Simulation summary

Formula	Symmetry	Method	Result
FrF5	C2/c	r2SCAN	nearest neighbours (F–F) 1.42 Å; nearest neighbours (Fr–F) 3.00 Å
Ra$_2$SbCl	R$\bar{3}$m	r²SCAN+rVV10	nearest neighbours (Ra–Cl) 3.49 Å; nearest neighbours (Ra–Sb) 3.51 Å